pristine rhodium (111) substrate, surface Rh atom (bonded to 9 Rh, and to Br of the adsorbate; level with the adsorbate-free surface's top heavy atom; one of 3 alike) beside reacted HBr (split into Br (on Rh) and H (on Rh)), coverage = 1.01/nm2 | r2SCAN on r2SCAN+rVV10 geometries (remark: other products may be lower) | Bader charge of Rh (ground state) 0.03 e | Bader charge of Rh (with the core hole, counting its charge) -0.09 e